Computed values

1. gas-phase reaction Ti(nBu)(NMe2)3 → TiH(NMe2)3 + C4H8, C4H8: 1-butene: r²SCAN-D4//ωB97M-V (remark: not checked against measurements) ΔH‡_298K for a single step 147.1 kJ/mol
2. quartz (silica) [#154], B-C pair (B$_\text{Si}$–C$_\text{O}$), ground-state structure at each charge state q: DD-r²SCAN (remark: the supercell may bias an open shell's anisotropy; not checked against measurements) lowest principal value of the force dipole tensor at defect charge q = 0 (positive when it dilates the crystal) -15.1 eV, second-largest principal component of the elastic dipole tensor for charge state 0 (positive if the defect expands the lattice) -0.9 eV, P$_1$ in the 0 charge state (elastic dipole principal values ordered P$_1$ ≥ P$_2$ ≥ P$_3$, positive for dilatation of the crystal) 10.2 eV
3. gas-phase reaction Hf(CH3)2Cp2 + Si(NH2)4 → Hf(NHSi(NH2)3)(CH3)2Cp + CpH, second reactant: a molecular model of an amino group; surface modeled: silicon nitride: ωB97M-V//ωB97X-D3(BJ) (remark: another of the model's groups binds in the highest saddle, which may lie too low) ratio of the Eckart tunneling-corrected to the uncorrected rate constant for the highest TS at 100 °C 5.9, ratio of the Eckart tunneling-corrected to the uncorrected rate constant for the highest TS at 200 °C 2.8, ratio of the Eckart tunneling-corrected to the uncorrected rate constant for the highest TS at 300 °C 1.9, ratio of the Eckart tunneling-corrected to the uncorrected rate constant for the highest TS at 400 °C 1.6
4. W_Mo–V_Te complex in free-standing monolayer 2H-MoTe$_2$: hybrid DFT (HSE06) thermodynamically stable charge state with the Fermi level at mid-gap 0.00 e, upper end of the range of stable charges 0.00 e, most negative thermodynamically stable charge -1 e
5. amorphous oxide of In and Ga in the atomic ratio 2:1, Ga atom (bonded to 5 O; 3.75 Å from the defect) at an O vacancy holding one H (charge -1; as H on metal; the missing O was bonded to 2 In and 1 Ga; nearest metals In at 1.4 Å, In at 1.9 Å, Ga at 2.2 Å, In at 3.4 Å and In at 3.4 Å): DFT (r2SCAN) (remark: not checked against measurements; a learned potential made the glass; metals trap two of the electrons, and in HSE06 such forms are almost never as stable as charge +1; without the cell's charged background, about 0.2 eV higher per unit of positive charge; with the core hole its sign may differ) initial-state gallium 1s core-electron binding energy minus its mean value in the film without defects 0.36 eV, initial-state ΔBE(Ga 1s) vs. the same atom without the defect 0.53 eV
6. acetylacetone (Hacac) adsorbed on the Pt(111) surface, Hacac: acetylacetone (enol): detailed balance with unit sticking on optB88-vdW//rev-vdW-DF2 (remark: the same calculation in rev-vdW-DF2 missed its lab check on binding energies) log₁₀ of the desorption rate coefficient in s⁻¹ at 200 °C 6.8, log₁₀ of the desorption rate coefficient in s⁻¹ at 300 °C 8.9, log₁₀ of the desorption rate coefficient in s⁻¹ at 400 °C 10.4
7. gas-phase reaction InMe2(OCH2CF3) → InMe2 + OCH2CF3: ωB97M-V//PBE0-D3(BJ) (remark: not checked against measurements) reaction enthalpy for bond cleavage at 298 K 361.5 kJ/mol, Gibbs free energy change of the reaction at 298 K and 1 bar 306 kJ/mol, Gibbs free energy change of the reaction at 500 K and 1 bar 265 kJ/mol, Gibbs free energy change of the reaction at 700 K and 1 bar 225 kJ/mol
8. 2H-tungsten disulfide [#194], C-vacancy pair (C$_\text{S}$–V$_\text{W}$), 2H polytype, at the measured lattice, charge 0, atom: C with 3 S at 1.79 to 1.81 Å and 2 W at 2.21 to 2.62 Å, part of the defect: PBEsol ΔSCF on r²SCAN geometries (remark: such values missed their lab check) C 1s core-level binding energy shift relative to substitutional C on the S site in charge state -2 4.77 eV
9. the reactant complex of the gas-phase oxidative addition Ir(acac)(cod) + HI → IrH(acac)(cod)I, singlet; acac: acetylacetonate, cod: 1,5-cyclooctadiene: r²SCAN-D4//ωB97X-D3(BJ) (remark: not checked against measurements) H$_{rel}$ (298 K, separated reactants as zero) -69.7 kJ/mol
10. amorphous InGaZnO4 of low density (5.53 g/cm³), In atom (bonded to 6 O; 3.95 Å from the defect) at an O vacancy (charge +2; the missing O was bonded to 2 In, 1 Ga and 1 Zn; nearest metals Zn at 2.2 Å, In at 2.5 Å, In at 2.6 Å, Ga at 3.0 Å and Ga at 3.3 Å): DFT (r2SCAN) (remark: not checked against measurements; a learned potential made the glass; includes a lasting rearrangement of the glass; without the cell's charged background, about 0.2 eV higher per unit of positive charge; with the core hole its sign may differ) initial-state indium 1s core-electron binding energy minus its mean value in the film without defects 0.45 eV, initial-state ΔBE(In 1s) vs. the same atom without the defect 0.31 eV
11. monoclinic zirconium dioxide, Cu atom occupying a Zr lattice site (Cu$_\text{Zr}$), in the q = -3 charge state: DFT (r2SCAN) Bader charge on a single Zr atom at 4.1 Å from the defect centre 2.63 e
12. O vacancy in the near-interface region of SiO$_2$ on polar-face 4H-SiC, in a-SiO$_2$ 3.4 Å from interface 1, the Si-face 4H-SiC(0001)/a-SiO$_2$ interface, site bound to 2 Si: TASK (remark: one site in one model; the same calculation in HSE06 missed its lab check) (+2/0) charge transition level above the VBM of 4H-SiC 0.31 eV
13. the gas-phase reaction Cu(hfac)(vtms) → Cu(hfac) + SiMe3(vinyl), hfac: hexafluoroacetylacetonato, vtms: vinyltrimethylsilane: ωB97M(2)//PBE0-D3(BJ) (remark: this method missed its lab check) reaction enthalpy for bond cleavage at 298 K 195.9 kJ/mol
14. TaC [Fm-3m], randomly placed N atoms on C sites, 12.0 per 100 lattice sites, or 24% of the C sites: DFT (PBEsol) root mean square deviation (RMSD) of atomic positions from the lattice sites 0.04 Å, largest principal strain against the perfect crystal at equal volume (in any cell, uncertain by up to 2 points) 0.1 %
15. RuAl (ruthenium aluminide) [#221], Ru self-interstitial (Ru$_\text{i}$): RPBE (remark: not checked against measurements; uses lower magnetic states in which it wasn't relaxed) effective formation energy at 300 °C and exact stoichiometry 5.00 eV
16. clean Cu(111), reaction SiH3(NiPr2) → C6H16NSi* + H* (by C-H scission; SiH3(NiPr2) = (diisopropylamino)silane) at a full inhibitor layer of butanethiol (bound by BuSH → C4H9S* + ½ H2; 6.1 per nm²), less one molecule per cell,, 1.48 nm² supercell, gas pressure 10 Pa: transition-state theory on r²SCAN+rVV10 (remark: not checked against measurements; a by-product's leaving isn't counted; assumes that the H is carried off; other bonds change too; with estimated vibrations) log10 of the site-normalized net reaction rate in s⁻¹ at 150 °C, with competing channels neglected -27.3, log10 of the site-normalized net reaction rate in s⁻¹ at 250 °C, with competing channels neglected -22.3, log10 of the site-normalized net reaction rate in s⁻¹ at 350 °C, with competing channels neglected -18.9
17. dissociation of adsorbed HI into adsorbed H and I on the Si-terminated (112) surface of tetragonal MoSi$_2$ at an initial oxygen coverage of 14.5 atoms/nm², periodic surface cell of 1.24 square nanometres: harmonic transition-state theory on optB88-vdW//rev-vdW-DF2 (remark: the same calculation in rev-vdW-DF2 missed its lab check on clean surfaces' barriers; the surface itself rearranges; the layer has a lower arrangement that the search missed; may include a further rebuilding of the surface; the products may have a lower form, or attract) log10 of the reverse reaction rate per site in s⁻¹ at unit coverages and 300 °C -1.8
18. Al$_2$O$_3$(0001) (α phase, clean surface), surface Al atom (bonded to H and 3 O; 0.5 Å above the adsorbate-free surface's top heavy atom) beside reacted Si2H6 (split into H5Si2 (on O) and H (on Al)), at a coverage of 0.73/nm²: r²SCAN+rVV10 (remark: other products may be lower) d(Al–H) 1.62 Å, length of the shortest aluminum–oxygen bond 1.71 Å, longest Al-O bond distance 1.89 Å
19. Al$_{0.25}$Ga$_{0.75}$N(0001)-(2×2):H with N adatoms, reaction Mg(C5H5)2(g) + H* → MgC5H5* + C5H6(g) (exchange with a surface group; the molecule's C atom bonds to the surface group's H atom, and the rest of the molecule stays on the surface) at a surface N adatom, 1.04 nm² simulation cell: r²SCAN+rVV10 (remark: one random arrangement of the alloy) zero-point vibrational contribution to the energy of reaction, from isolated reactants to isolated products -0.04 eV
20. 2H-aluminum nitride, Ge-N pair (Ge$_\text{Al}$–N$_\text{i}$), ground-state structure at each charge state q: hybrid DFT (HSE06) (remark: not checked against measurements) relaxation volume ΔV$_{rel}$ of the -2 charge state, Fermi energy at the valence band edge 14.2 Å^3, relaxation volume (charge state -2, electron reservoir at the CBM) 0.2 Å^3, dΔE_f/dε for (001) in-plane biaxial strain (positive in tension), q = -2, ε$_F$ = 0 at the VBM -391 meV/%, dE_f/dε for uniaxial stress ∥ [100] (ε > 0 in tension, q = -2, E$_F$ = E$_{VBM}$, min. over orientations) -171 meV/%, max. dE_f/dε over orientations (uniaxial stress ∥ [100], tensile ε > 0, q = -2, E$_F$ = E$_{VBM}$) -74 meV/%
21. the reaction SiHCl3* → SiCl3* + H* on Rh(211): harmonic transition-state theory on r²SCAN+rVV10//rev-vdW-DF2 (remark: the same calculation in rev-vdW-DF2 missed its lab check on barriers; it probably has a faster way to split; the slab's lower magnetic state isn't used; further bonds break past the saddle) log₁₀ of the forward rate constant k$_f$ (s⁻¹) at 200 °C 12.4, log₁₀ of the forward rate constant k$_f$ (s⁻¹) at 300 °C 12.5, log₁₀ of the forward rate constant k$_f$ (s⁻¹) at 400 °C 12.6, log10 of the reverse reaction rate per site in s⁻¹ at unit coverages and 300 °C -5.6, log₁₀ of the surface reaction probability per collision from the gas phase at 300 °C 0.0
22. β-Si$_3$N$_4$(0001) with Cl and NH coverages of 6.0 and 6.0 nm⁻², reaction Cl* + BuSH → SBu* + HCl (BuSH = butanethiol), 1.50 nm² periodic slab model: rev-vdW-DF2//r²SCAN+rVV10 (remark: not checked against measurements) reaction energy to the adsorbed products, relative to the separated reactants 0.00 eV, reaction energy including product desorption, relative to the separated reactants 0.22 eV, desorption energy of the gaseous by-product 0.21 eV
23. P substituting for Al at the (211) twin boundary in θ-CuAl2, number of solute atoms per unit GB area = 2.71 nm⁻²: LAK + Landauer transport (remark: the same calculation in r2SCAN missed its lab check on pure metals' clean boundaries; may include another fault beside the boundary; may not be converged) RA_doped − RA_clean 0.25 fΩ m², AR 1.20 fΩ m², mean electron reflectivity 52.7 %, areal Landauer conductance 0.4403 ×10¹⁵ S/m²
24. initial complex formed between Ru(C$_6$H$_6$) and SiH$_2$Cl$_2$ in the gas phase before the oxidative-addition step that yields RuH(SiHCl$_2$)(C$_6$H$_6$), triplet state: ωB97X-V Σq_Hirshfeld (atoms of reactant 1) 0.04 e, net spin population on the first reactant fragment 2.00